Calculations on one N2 molecule in a-SiO₂ (passing through a ring of 8 Si and 8 O at one periodic cell's bottleneck, centred 2.04 Å from the nearest atom of the undisturbed structure, closest contact 2.59 Å between N of the gas and O of the glass) with r2SCAN+rVV10 (remark: not checked against measurements; a learned potential made the glass) yield a barrier to permeation (highest point of the easiest path through the glass, relative to the free gas) of 0.93 eV, a barrier to diffusion (highest point of the easiest path through the glass, relative to the lowest site) of 1.24 eV and a zero-point correction to the barrier to permeation of 0.05 eV.